Calculations on C on Al's site next to La on Al's site in α-Al2O3 [R-3c] (charge 0, spin 1/2, about C1 symmetry, nucleus: C with 3 O at 1.34 to 1.42 Å, part of the defect and with the most spin) with DD-PBE0 on HSE06 geometries yield an isotropic HFCC for ¹³C of 687 MHz, a dipolar ¹³C hyperfine coupling constant T (A∥ = a_iso + 2T) of 75.4 MHz and a Voronoi spin population of the atom of 0.698 electrons.
With r²SCAN+rVV10 on rescaled r²SCAN geometries, we obtain for a B interstitial defect (B_i) in tantalum metal [Im-3m, no. 229] (preferred site, B with 6 Ta nearest neighbors, B2H6 as B source and H2 as by-product) (remark: the same calculation in r2SCAN missed its lab check on heats of solution) an E_sol (no ZPE) of -0.02 eV and a solution energy including r2SCAN zero-point energy of -0.34 eV.
Calculations on RP Sr4Hf3O10 (film with -2% biaxial strain in the (001) plane, P21/c symmetry, ideal Ruddlesden-Popper frame with a ≤ b, single-domain state at constant strain and 0 K) with DFT-LDA (remark: not checked against measurements; the Ruddlesden-Popper cell can't hold tilts that may lower it) yield an avg. static dielectric constant κ of 26.4, an out-of-plane static dielectric constant of 18.7, an a-axis static dielectric constant of 30.3, a b-axis static k value of 30.3 and a static permittivity ε_c of 18.7.
Calculations on Ni(PF3)4 adsorbed on Ni/Si-terminated NiSi(111) precovered with 7.8 Ni per nm² (1.54 nm² cell) with r²SCAN+rVV10//rev-vdW-DF2 (remark: the same calculation in rev-vdW-DF2 missed its lab check on clean surfaces; an adsorbed state may be short-lived) yield an adsorption energy ΔE_ads (exothermic negative) of -1.04 eV.